Simulation summary

CsRbZrCl6 in F-43m | HSEsol (remark: doubtful: it includes the strain energy of another functional's geometry) | ΔE_mix vs. Fm-3m Rb2ZrCl6 and Fm-3m Cs2ZrCl6: 1.593 meV atom⁻¹